First-principles data

Compound, Symmetry, Case, Functional, Remark, Result
ordered Ba0.5Sr0.5In2P2, P2/m, -, r2SCAN+D3(BJ), -, hole effective mass (harmonic mean over directions) 0.124 m_0
LaZnPO (100), P4/nmm, 6.0 Å film, PBEsol, -, surface energy 1.06 J m-2
ordered Ga0.6Al0.4As, Cm, "In_Ga defect (site 2 of 2), 1 in 9", r²SCAN, -, length of lattice vector a 6.979 Å; lattice parameter b 20.15 Å; c-axis lattice parameter 4.031 Å; ⟨d⟩ from the doped site to its 4 NNs 2.604 Å; change in average atomic volume 1.524 %
ZrSeS, Imma, -, PBEsol, -, arithmetic mean of the Voigt and Reuss shear moduli 25.45 GPa; VRH-averaged elastic modulus E 62.96 GPa; mixing enthalpy with respect to Fd-3m ZrS2 and Fd-3m ZrSe2 0.363 meV/atom; Hill-averaged Poisson ratio 0.237; longitudinal wave velocity of the polycrystalline aggregate 3.959 km/s; aggregate shear-wave velocity V_S 2.324 km/s
YAg2Si2, I4/mmm, "Ti_Y defect, 1 in 5", r²SCAN, doubtful, net spin magnetisation per cell 1.189 μB
PdNb2S4Se2, C2/m, -, SevenNet-0 (machine-learned potential), doubtful: it includes the strain energy of another functional's geometry, formation energy -0.74 eV per atom
B11 TiAu (100), -, 6.6 Å film, HSE06, doubtful: it includes the strain energy of another functional's geometry, surface energy 2.02 J m-2
Mg4Sc5Au, P4/mmm, -, MS0, -, density of states N(E) averaged over approximately E_F ± 0.4 eV 0.841 states/eV per atom
HfTi2Ge2, P4/mbm, "neutral C_i defect, 30-atom cell", vdW-DF2, -, density of states N(E) averaged over approximately E_F ± 0.4 eV 0.665 states/eV per atom
L12 Pt3Sn, Pm-3m, "Ge substituting for Sn, 1 in 8", r²SCAN, -, substitution energy E_sub 0.83 eV
LaRuNAs, P4/nmm, -, PET-OMat-S (machine-learned potential), without LO-TO splitting, highest-frequency Γ mode without LO–TO splitting 603 1/cm
Au2ZnAgPd4In4, Cm, -, r²SCAN, -, mass density 11.57 g/cc; average nearest-neighbor distance ⟨d_NN⟩ 2.726 Å; length of lattice vector a 13.97 Å; lattice parameter b 4.515 Å; c-axis lattice parameter 7.952 Å; lattice parameter β (conventional cell) 123.8 °
Cs2CaZn2Se3S, Cm, -, PET-OMAD-S+D3(BJ) (machine-learned potential), -, bulk modulus 33 GPa
Ge7S2SeTe4, Cm, "Sb_Te defect (site 4 of 4), 1 in 12", PBEsol, -, calculated occupied-unoccupied gap 0.000 eV
Mn3Fe4, I4mm, -, PBEsol, doubtful, lowest ω_opt(Γ) (< 0 if imaginary) 101.8 1/cm
La2WO6, P2_1/c, "neutral Vac_O defect (site 1 of 3), 36-atom cell", HSE06, -, calculated maximum bandgap in the neighbourhood of the Fermi energy 2.828 eV; calculated occupied-unoccupied gap 1.748 eV; net spin magnetisation per cell 2 μB; highest spin moment of any atom 0.519 μB
WTiO4 (100), P2_12_12, 4.6 Å film, SOGGA, doubtful: it includes the strain energy of another functional's geometry, surface energy 1.35 J m-2
HfTi4NbN6, P4mm, "neutral Nb_Ti defect (site 1 of 4), 48-atom cell, from the pure elements", r2SCAN+SOC, doubtful: it includes the strain energy of another functional's geometry, defect formation energy 1.41 eV
BaMg2AuAg (100), I4mm, 8.9 Å film, mBEEF, doubtful: it includes the strain energy of another functional's geometry, surface energy 0.69 J m-2
Ni5Cu4, I4/mmm, -, PBEsol, doubtful, net magnetic moment μ 0.06 μB per atom
Sr2TeH2 (100), I4/mmm, 8.2 Å film, mBEEF, -, IP 2.71 eV
Ca2Ni (001), Cmcm, 4.0 Å film, HISS, -, calculated E_gap 0.00 eV
In3As2P, Cmc21, -, PBEsol, -, mean atomic volume 27.2 Å³/atom
Ba2CaReO6 (100), I4/m, 8.8 Å film, r2SCAN+SOC, -, density of states N(E) averaged over approximately E_F ± 0.2 eV 0.499 states/eV per atom
ordered AlP0.75As0.25 (11-20), P3m1, 5.8 Å film, HSE06, -, calculated min. direct gap 1.989 eV
WSeTe, Pmmn, "P substituting for Se, 1 in 8", r2SCAN+rVV10, doubtful, net spin magnetisation per cell 0.111 μB; highest spin moment of any atom 0.018 μB
Sc2O, I41/amd, "(101) surface, 11.9 Å film", PBEsol, -, WF 3.06 eV
ordered GaTe0.5S0.5, -, "Sn_Ga defect (next to 1 Ga and 3 Te) in a sheet, 1 in 18", MS-PBEl, doubtful, net spin magnetisation per cell 0.500 μB; highest spin moment of any atom 0.107 μB
MgCdZnS3, Imm2, "(100) surface, 7.9 Å film", MS2, -, calculated min. direct gap 2.603 eV
ordered In0.5Al0.5P0.5Sb0.5, P2_1/m, "neutral P_Sb defect, 32-atom cell, from the pure elements", PBEsol, -, defect formation energy -0.05 eV
ordered AlP0.2Sb0.8, Imm2, -, PBEsol, -, mean atomic volume 27.3 Å³/atom
MoCr4Pt, F-43m, -, r2SCAN+SOC, -, density of states N(E) averaged over approximately E_F ± 0.4 eV 0.912 states/eV per atom